First-principles data

Calculations on a freestanding sheet of GeSe (+2.25% uniaxial strain along a shortest lattice vector) with LDA yield an ionization potential of 4.57 eV. With PBE, we obtain for a sheet of MoSe2 an ionization potential of 5.32 eV. Calculations on a freestanding sheet of ThTe3 with PBEsol yield an ionization potential of 5.54 eV. Calculations on a freestanding sheet of AgI with r2SCAN+D3(BJ) yield an ionization potential of 5.84 eV. With r2SCAN, we obtain for a freestanding sheet of ordered W0.5Mo0.5S2 an ionization potential of 6.00 eV. Calculations on a freestanding sheet of WTe2 (+3% biaxial strain in its plane) with PBEsol yield an ionization potential of 4.88 eV. With PBE+D3(BJ), we obtain for a freestanding sheet of As2STe2 (remark: doubtful) an ionization potential of 5.80 eV. With PBE, we obtain for a freestanding sheet of GeBiSbTe4 (-2% uniaxial strain in its plane, at right angles to a shortest lattice vector) (remark: doubtful) an ionization potential of 5.14 eV. Calculations on a freestanding sheet of ScTeCl with PBE yield an ionization potential of 6.96 eV. Calculations on a freestanding sheet of CoCl2 (+3.6% biaxial strain in its plane) with r2SCAN yield an ionization potential of 7.12 eV. Calculations on a freestanding sheet of Sb2Te2Se (+2% biaxial strain in its plane) with PBEsol yield an ionization potential of 5.06 eV. Calculations on a freestanding sheet of GeSb2SeTe3 (+1% biaxial strain in its plane) with HSE06@PBE (remark: doubtful) yield an ionization potential of 4.85 eV. With LDA, we obtain for a sheet of SnO an ionization potential of 5.77 eV. With PBEsol, we obtain for a freestanding sheet of Sb2Se3 an ionization potential of 5.16 eV. Calculations on a freestanding sheet of MoO2 (+1% biaxial strain in its plane) with r2SCAN yield an ionization potential of 6.80 eV. Calculations on a freestanding sheet of PbTiBr6 with PBE yield an ionization potential of 6.55 eV.